Calculated properties

With r²SCAN+U, we obtain for a La2NiO3F2(010) slab (space group Cccm) (terminated by half a plane of O, with F beneath) a tensile surface stress averaged over directions of 1.4 N/m.

With r²SCAN on a learned potential's paths, we obtain for Al interstitial migration in gamma titanium aluminide (path: the easiest) a migration barrier of 0.22 eV.

With HSE, we obtain for Ca on Ag's site in CaAgScS3 (space group P21/m) a transition level above valence band (+1/0) of 1.54 eV and a transition level below conduction band (+1/0) of 0.02 eV.

Calculations on In interstitial migration in orthorhombic disilicon dinitride oxide (q = +1) with r²SCAN yield a migration barrier (along [0 0 1]) of 0.82 eV.

With PBE0, we obtain for a Li–La defect pair (Li_i–La_Hf) in monoclinic hafnium oxide (space group P21/c) (remark: some electrons of La_Hf–Li_i(-1) may be the host's own; some electrons of La_Hf–Li_i(-2) may be the host's own) a transition level above valence band (-1/-2) of 5.99 eV.

Calculations on a NiIr(111) slab (space group C2/m) (NiIr-terminated, with NiIr beneath) with r²SCAN yield an outer atoms move out from slab middle (Ni) of -0.04 Å and an outer atoms move out from slab middle (Ir) of -0.05 Å.

With r²SCAN+rVV10, we obtain for the (001) surface of defect chalcopyrite CdGa2Te4 (space group I-4) (ending in half a plane of Ga over 2 Te, from the bulk band edges) an electron affinity of 3.70 eV.

Calculations on the (100) surface of SrRhPdBi2 (space group P21/m) (ending in Bi over SrPdBi) with r²SCAN+rVV10 yield a surface energy of 0.81 J/m².

With r²SCAN, we obtain for a dilute Al solute in AlB2-type hafnium diboride (remark: it replaces Hf) a heat of solution at saturation of 0.57 eV and a change of volume of -3.7 Å³ per solute atom.

Calculations on the (101) surface of YPtAl (space group Pnma) (ending in YPt over Y) with r²SCAN yield a tensile surface stress averaged over directions of 2.0 N/m.

Calculations on the (101) surface of Th2S3-type Ti2O3 (space group Pnma) (ending in O over O and TiO) with r²SCAN+U yield a tensile surface stress averaged over directions of 2.1 N/m.

Calculations on an Al substitutional on Zr (Al_Zr) in Sc3In3ZrSe8 (space group R-3m) (in the growth that favours it most) with r²SCAN+rVV10 with HSE06 band edges yield a formation energy with Fermi level in mid gap of 0.47 eV.

With r²SCAN, we obtain for a CuHg2GaS4(102) slab (space group I-4) (S-terminated, with CuHg2GaS2 beneath, from the bulk band edges) an ionization potential of 5.41 eV.

Calculations on a Ca2MnHfO6(10-1) slab (space group P21/c) (O-terminated, with O and O beneath, from the bulk band edges) with r²SCAN+U yield an electron affinity of 3.91 eV.

Calculations on a mullite-type Bi2Ga2Al2O9(010) slab (terminated by Bi (out of BiGa), with 2 O, Ga (out of BiGa) and O beneath, from the bulk band edges) with r²SCAN yield an electron affinity of 2.92 eV.

With r²SCAN+rVV10 with HSE06 band edges, we obtain for a vacancy on the Cl sublattice (V_Cl) in Tb2SiCl2 (space group P-3m1) (in the growth that favours it most) a formation energy with Fermi level in mid gap of 0.91 eV.

Calculations on a vanadium substitutional on Al in Ca3Al2As4 (space group C2/c) with r²SCAN with HSE06 band edges yield a zero phonon line (hole capture at charge -1) of 1.05 eV, a relaxation energy (hole capture at charge -1) of 0.33 eV, a mean phonon energy (hole capture at charge -1) of 26 meV, a lower bound on the Huang Rhys factor (hole capture at charge -1) of 12.7, a classical barrier to nonradiative capture (hole capture at charge -1) of 0.39 eV and an emission peak if radiative (hole capture at charge -1) of 0.72 eV.

Calculations on a neutral S vacancy in K4PdP2S8 (space group P-1) (site 2i at 0.22 0.53 0.82, S-rich) with r²SCAN+rVV10 yield a formation energy of 1.47 eV.

Calculations on a H–H defect pair (H_i–H_i) in 2H-tungsten disulfide with HSE yield a binding energy (positive if they attract) (Fermi level at the valence band's top) of 0.77 eV, a binding energy (positive if they attract) (Fermi level at mid-gap) of 2.27 eV, a binding energy (positive if they attract) (Fermi level at the conduction band's bottom) of 2.15 eV and a binding energy (positive if they attract) (between neutral defects) of 2.81 eV.

Calculations on antisite N on the Si sublattice (N_Si) in cubic silicon nitride (site 8a at 0.12 0.12 0.12, in the growth that favours it most) with r²SCAN with HSE06 band edges (remark: further charges may be stable) yield a formation energy with Fermi level in mid gap of 10.11 eV.

Calculations on Cu migration by the vacancy mechanism in Cu2ZnSiS4 (space group Pc) (charge: 1, path: the easiest) with r²SCAN on a learned potential's paths yield a migration barrier of 0.80 eV.

With r²SCAN with HSE06 band edges, we obtain for a vacancy on the Nb sublattice (V_Nb) in Nb2MoO8 (space group P1) (site 1a at 0.37 0.13 0.26) (remark: further charges may be stable) a unpaired electrons (charge +1) of 0.00, a unpaired electrons (charge 0) of 1, a unpaired electrons (charge -1) of 2 and a unpaired electrons (charge -5) of 0.00.

With HSE, we obtain for a C6H2Cl3OTl(001) slab (space group C2/c) (H-terminated, with Cl beneath, from the bulk band edges) an ionization potential of 5.53 eV.

Calculations on a neutral vacancy on the B sublattice (V_B) in dicobalt boride (space group I4/mcm) (B-rich) with r²SCAN yield a unrelaxed formation energy of 1.34 eV and a change of net moment of 1.2 μB.

Calculations on a LaBN2(001) slab (space group P-1) (LaN-terminated, with N beneath, from the bulk band edges) with HSE yield an electron affinity of 0.15 eV.

Calculations on a CuAu-I ordered In0.5Ga0.5As(001) slab (space group P-4m2) (terminated by half a plane of In, with As beneath, from the bulk band edges) with HSE yield an electron affinity of 3.94 eV.

Calculations on a niobium dioxide(103) slab (space group I41/amd) (NbO-terminated, with O beneath) with r²SCAN yield a work function of 2.79 eV.

With r²SCAN+rVV10 with HSE06 band edges, we obtain for Ho on Al's site in Al2SbAs (space group I-42d) (in the growth that favours it most) a formation energy with Fermi level in mid gap of 2.04 eV.

Calculations on Cr on Zr's site in orthorhombic-I ZrO2 (space group Pbca) (in the growth that favours it most) with r²SCAN with HSE06 band edges yield a formation energy with Fermi level in mid gap of 1.05 eV.

With r²SCAN with HSE06 band edges, we obtain for a F substitutional on O (F_O) in ordered Zr0.75Ti0.25O2 (space group I-42m) (site 8i at 0.21 0.21 0.16) (remark: further charges may be stable) a zero phonon line (hole capture at charge 0) of 4.15 eV, a relaxation energy (hole capture at charge 0) of 0.90 eV, a mean phonon energy (hole capture at charge 0) of 71 meV, a lower bound on the Huang Rhys factor (hole capture at charge 0) of 12.7, a classical barrier to nonradiative capture (hole capture at charge 0) of 2.94 eV and an emission peak if radiative (hole capture at charge 0) of 3.25 eV.

Calculations on silicon ditelluride (space group P-3m1) with r²SCAN+rVV10 yield a layer strain when freed of 0.0 %, a layer spacing in the crystal of 6.74 Å and a shortest contact between layers of 4.15 Å.

Calculations on a vacancy on the Zn sublattice (V_Zn) in 6H-zinc sulfide (space group P63mc) (site 2b at 1/3 2/3 0.83, in the growth that favours it most) with r²SCAN with HSE06 band edges (remark: further charges may be stable) yield a formation energy with Fermi level at valence band top (charge +2) of 1.67 eV, a formation energy with Fermi level at valence band top (charge +1) of 2.56 eV, a formation energy with Fermi level at valence band top (charge 0) of 2.77 eV, a formation energy with Fermi level at valence band top (charge -1) of 3.26 eV and a formation energy with Fermi level at valence band top (charge -2) of 4.47 eV.